First-principles data

* stepped 4H-SiC(0001) surface with bilayer steps, H-terminated except at the reaction site, reaction Si2H6(g) → SiH3* + SiH3* (dissociative adsorption; SiH3 goes to the C atom and SiH3 to the Si atom) at an atom of a step's edge and a top atom bonded to it (bare C and bare Si), 2.62 nm² supercell: r2SCAN+rVV10 Si-C internuclear distance across the new bond in the optimized product structure 1.91 angstrom, Si–Si distance for the bond formed in the reaction, in the product 2.39 angstrom
* methylated amorphous SiO2 (a model of SiOCH), with 2.8 Si-CH3 and 1.4 OH per nm², reaction OH* + BuCCH → C6H9* + H2O (BuCCH = 1-hexyne), 1.45 nm² cell: r2SCAN+rVV10 (remark: one patch of a glass that a learned potential made; the slab may have a lower form) length of the Si-C bond created by the reaction, measured in the product 1.79 angstrom